DFT results

Task: estimate the PBE result for the CrCo (110) surface (P4/mmm, tetragonal) (t_film = 8.6 Å) (remark: doubtful: it includes the strain energy of another functional's geometry).
Answer: surface energy 3.27 J/m²

Q: What does PBE give for the trirutile-type magnesium tantalate (001) surface (t_film = 4.6 Å)?
A: The ionization potential is 7.45 eV.

Q: What does MACE-MPA-0 (machine-learned potential) give for CrGaO3 (R3c)?
A: The shear modulus (Hill average) is 86.14 GPa, the Young's modulus (Hill average) is 226.7 GPa, the elastic constant C11 is 352.4 GPa, the elastic constant C12 is 170.7 GPa, the elastic constant C13 is 133.8 GPa and the elastic constant C33 is 283.5 GPa.

Q: What does PBE give for a neutral Fe vacancy in Fe2Ni3 (R-3m) (35-atom cell)?
A: The density of states within about 0.4 eV of the Fermi level is 1.245 states/eV per atom, the spin polarisation near the Fermi level is -52.65 %, the net spin moment of the cell is 46.63 μB and the largest spin moment on one atom is 2.627 μB.

Q: What does LDA give for a two-dimensional crystal of CaH₂O₂ (P3̄m1, trigonal) (3-layer slab)?
A: The calculated band gap is 3.98 eV.

Task: estimate the r2SCAN result for the K₂MgMnF₆ (110) surface (C2/m, monoclinic) (t_film = 12.4 Å) (remark: doubtful: it includes the strain energy of another functional's geometry).
Answer: surface energy 0.46 J/m²

Q: What does AM05 give for 3C-SiC (F-43m)?
A: The calculated band gap is 1.27 eV.
In the lab, SiC (F-43m) shows a band gap of 2.2 eV (3C, bulk).

Q: What does HSEsol give for Mg₂Sc₂InGaC₄ (I4̄2m, tetragonal)?
A: The calculated band gap is 1.46 eV.

Q: What does PBE give for GST124 (R3m, rhombohedral)?
A: The calculated widest gap near the Fermi level is 0.227 eV and the calculated gap between filled and empty levels is 0.227 eV.

Task: estimate the PBEsol result for SnGe₂Si₅ (Cm, monoclinic) (remark: doubtful: the gap is so narrow that the bands may be inverted).
Answer: mean electron effective mass 0.27 electron masses

Q: What does HSE06@PBE give for the MgTaNbO₆ (100) surface (P4̄2₁m, tetragonal) (t_film = 9.5 Å)?
A: The calculated smallest direct gap is 4.841 eV.

Task: estimate the PET-MAD-S 1.6 (machine-learned potential) result for the B20 cobalt monosilicide (001) surface (t_film = 6.6 Å).
Answer: surface energy 2.09 J/m²

Task: estimate the PBE+D3(BJ) result for a two-dimensional crystal of BiTaS₂Se₂ (Cm, monoclinic) (number of layers: 1).
Answer: cleavage energy 0.42 J/m²

Q: What does r2SCAN+D3(BJ) give for the (010) surface of SiSn (Amm2) (10.7 Å film, hydrogen-capped)?
A: The ionization potential is 4.26 eV.

Q: What does PBE give for CoAuSe₄ (P2₁/c, monoclinic)?
A: The formation energy is -0.10 eV per atom.

Q: What does PBE give for a neutral missing Sn atom in a sheet of SnGeSe₄ (36-atom host supercell) (remark: doubtful)?
A: The work function is 5.57 eV.

Q: What does rSCAN give for GeBiSbSe₄ (R3m, rhombohedral)?
A: The calculated smallest direct gap is 0.485 eV.

Q: What does r2SCAN give for a neutral missing Ge atom (site 2 of 2) in Si₃CGe₂ (P3m1, trigonal) (24-atom host supercell)?
A: The density of states within about 0.4 eV of the Fermi level is 0.225 states/eV per atom.

Q: What does PBEsol give for the (11-20) surface of HgZnSSe (P3m1) (10.1 Å film)?
A: The mean distance to the nearest neighbour is 2.406 Å, the distance between the film's outermost nuclei is 9.201 Å and the shortest distance between two atoms is 2.249 Å.

Q: What does PBE give for Sn₃Ge₅ (R3m, rhombohedral)?
A: The density of states within about 0.4 eV of the Fermi level is 0.090 states/eV per atom.

Task: estimate the r2SCAN+SOC result for a neutral missing Mo atom (next to 1 Ge and 9 Si) in Mo₃GeSi₅ (Fmm2, orthorhombic) (27-atom host supercell) (remark: doubtful: the average over energy may be far from the value at the Fermi level itself, and can even change the other way).
Answer: density of states within about 0.4 eV of the Fermi level 0.139 states/eV per atom

Task: estimate the PBE result for strontium nitride fluoride (R3̄m, rhombohedral).
Answer: lowest optical phonon at the zone centre (negative if imaginary) 99.01 cm⁻¹

Q: What does PBEsol give for a (001) thin film of lead selenide (thickness ≈ 9 Å, Ba substituted for the outermost Pb)?
A: The ionization potential is 3.75 eV.

Q: What does MACE-MPA-0 (machine-learned potential) give for the (11-20) surface of NaYO2 (R-3m) (3.4 Å film)?
A: The surface energy is 1.15 J/m².